Q: What does DFT-r2SCAN give for a (0 1 0)-oriented CrVO4-type VPO4 surface?
A: The ionization energy is 6.92 eV.

Q: What does r²SCAN+U give for BaMnP2O7 in P-1?
A: The calculated density is 4.16 g/cm^3 and the energy relative to the most stable decomposition products is -7 meV atom⁻¹.

Q: What does DFT-r2SCAN give for Hg2CdZnS4 in Cm?
A: The shear modulus is 19 GPa and the E is 51 GPa.

Q: What does DFT-r2SCAN give for CsSrRu2Rh2Ge2As2 in P-4m2?
A: The compression modulus is 63 GPa.

Task: estimate the RPBE result for the (01-1) surface of InVO4 in P-1 (remark: relaxed again to a volume 9% larger than its try's).
Answer: NH3 adsorption energy using the revised PBE functional of Hammer, Hansen and Nørskov -1.25 eV

Task: estimate the r²SCANh result for Bi4Ge5RuO18 in P1.
Answer: volume per atom 14.7 Å3/atom

Q: What does DFT-r2SCAN give for Hf2NbC3 in P-3m1?
A: The net magnetic moment μ is 0.00 μB per atom.

Task: estimate the r²SCAN+U result for MgV2O5 in Cmcm.
Answer: calculated Eg^dir 2.28 eV

Task: estimate the r²SCAN+rVV10 result for a (1 -1 1)-oriented AgBi15O8F32 surface in P1.
Answer: surface formation energy 0.50 J m-2

Q: What does DFT-r2SCAN give for Ti10O9 in C2/m?
A: The volume per atom is 10.5 Å3/atom.

Q: What does r²SCAN+rVV10 give for Be2SnGeAs4 in P2221?
A: The compression modulus is 74 GPa.

Q: What does DFT-r2SCAN give for Ca2NiHfO6 in P21/c?
A: The volume per atom is 11.2 Å3/atom.

Task: estimate the r²SCAN+rVV10 result for GdAg7ZnSn3Te4Se8 in P1 (remark: the magnetic order is undecided).
Answer: max. atomic moment 6.99 μ_B, volume magnetization μ0M 0.12 T and energy of the lowest non-ferromagnetic order relative to the ferromagnetic state 0.0 meV per magnetic atom

Task: estimate the r²SCAN, against HSE06's band edges result for the H_i defect in defect chalcopyrite ZnIn2Te4.
Answer: donor CTL below the CB minimum 0.52 eV, acceptor ionisation energy (EA − EV) 1.17 eV, deepest defect level measured from the nearest band edge 0.52 eV and formation energy of H_i⁺ at the VBM 0.79 eV

Q: What does DFT-r2SCAN give for Ca9Ru2O9 in I4/mmm (remark: the magnetic order is undecided)?
A: The max. atomic moment is 0.77 μ_B, the volume magnetization μ0M is 0.08 T, the Fermi-level spin polarization magnitude is 15 % and the energy of the lowest non-ferromagnetic order relative to the ferromagnetic state is 0.0 meV per magnetic atom.

Q: What does DFT-r2SCAN give for Pd3PbH in Pm-3m?
A: The net magnetic moment μ is 0.00 μB per atom.

Task: estimate the DFT-r2SCAN result for MgFeO2 in I41/amd.
Answer: net magnetic moment μ 0.00 μB per atom

Q: What does DFT-r2SCAN give for Sr12GdBi10Cu12ScS36 in Pm?
A: The calculated density is 5.38 g/cm^3, the energy relative to the most stable decomposition products is 14 meV atom⁻¹ and the cohesive energy per atom is 4.05 eV/atom.

Q: What does r²SCAN+rVV10 give for a (0001)-oriented Tl4Cu5Sc9S18 surface in P31m (remark: may be polar)?
A: The surface formation energy is 0.24 J m-2.

Q: What does r²SCAN+U+rVV10 give for Ni3Mo4O15 in P-1?
A: The shear modulus is 40 GPa and the E is 108 GPa.

Task: estimate the DFT-r2SCAN result for Ta2IrAl3 in R-3m.
Answer: average energy of a set of vacancies 2.30 eV

Task: estimate the DFT-r2SCAN result for BaGeAs2O6 in Pa-3.
Answer: calculated density 5.33 g/cm^3, energy relative to the most stable decomposition products 152 meV atom⁻¹ and cohesive energy per atom 4.62 eV/atom

Q: What does DFT-r2SCAN give for a (0 0 1)-oriented AlZr6Nb6N15 surface in C2/m?
A: The electron work function is 4.77 eV.

Task: estimate the r²SCAN+rVV10 result for Tm2MgCS2 in P-3m1.
Answer: shear modulus 79 GPa and E 191 GPa

Task: estimate the the study of a defect (r²SCAN, against HSE06's band edges) result for Co on Mg's site in MgZnTiO4 in P4122.
Answer: defect formation energy for a midgap Fermi level, minimized over the allowed atomic chemical potentials -0.30 eV

Task: estimate the DFT-r2SCAN result for CaGeWO6 in Pna21.
Answer: volume per atom 11.3 Å3/atom

Q: What does DFT-r2SCAN give for a (1 1 0)-oriented Ni2GaSi3 surface in C2221 (NSP calculation)?
A: The electron work function is 4.80 eV.

Q: What does a search for hops corrected in HSE06 (with a learned potential, which alone relaxed some or all structures) give for orthorhombic perovskite PrGaO3 (ion: O, by: vacancy, directions: 1) (remark: here with no correction for the supercell's size)?
A: The activation energy for oxygen migration by the vacancy mechanism along the most favourable path, calculated with HSE06 is 0.35 eV.

Q: What does DFT-r2SCAN give for CuSc3SiS7 in P63?
A: The volume per atom is 18.3 Å3/atom.

Q: What does HSE06 (on a learned potential's structures, which DFT didn't relax again where its forces were small, with any size correction from that potential's own relaxations, and in HSE06's lattice) give for La3ScO6 in R-3 (remark: here with no correction for the supercell's size)?
A: The activation energy for oxygen migration by the vacancy mechanism along the most favourable path, calculated with HSE06 is 0.70 eV.

Q: What does DFT-HSE06 give for ThMo6Se6S2 in R-3?
A: The calculated Eg^dir is 1.52 eV.

Task: estimate the DFT (LDA) result for LaCu4P2 in R-3m.
Answer: calculated density 7.48 g/cm^3 and Fermi-level density of states 0.21 per eV per atom